Calculated properties

| Formula | Symmetry | Case | Functional | Remark | Result | lab value |
|---|---|---|---|---|---|---|
| BiSb3S3Te3 | Cm, #8 | ultrathin sheet, 1-layer-thick film | PBE+D3(BJ) | - | formation energy -0.10 eV per atom | - |
| WMoS3Se | Pm | sheet, 2 layers | HSE06 | doubtful | electron affinity 4.37 eV | - |
| aurostibite (AuSb2) | - | Ga substitutional on Au (Ga_{Au}), 1 of 8 replaced | r2SCAN | - | substitution energy 0.36 eV | - |
| Ca4Sb2Se | P-6m2, #187 | Sn substitutional on Sb (Sn_{Sb}), Sn doping level: 25% | PBE | - | net spin moment of the cell 1 μB; largest spin moment on one atom 0.117 μB | - |
| TiVO4 (titanium vanadium oxide) | I-4m2, #119 | (100) slab, 3.8 Å thin film | PBE | - | mean distance to the nearest neighbour 1.812 Å; distance between the film's outermost nuclei 2.229 Å; shortest distance between two atoms 1.716 Å | - |
| LaYO3 | P21/m | (010) surface, 7.6 Å film | LDA | doubtful: it includes the strain energy of another functional's geometry | surface energy 1.31 J/m² | - |
| ScVMnCo | P4mm | - | PBEsol | - | formation energy -0.17 eV per atom | - |
| MoSeTe | P3m1, #156 | ultrathin sheet, 1-layer-thick film | HSE06@PBE | doubtful | electron affinity 3.78 eV | - |
| Pd-Mg compound PdMg3 | Pm-3m, #221 | (111) slab, 12.0 Å thin film | EAM (force field) | - | surface energy 0.57 J/m² | - |
| HfO2 | P42/nmc | (101) surface, 11.9 Å film | PBEsol | - | ionization energy 6.78 eV | - |
| B2 NiAl | Pm-3m | - | PBE | doubtful: it includes the strain energy of another functional's geometry | formation energy -0.64 eV per atom | formation enthalpy -118.4 kJ/mol |
| Na2Be2O3 (sodium beryllium oxide) | P21/c, #14 | (001) slab, 12.3 Å thin film | PBEsol | - | electron affinity 1.56 eV | - |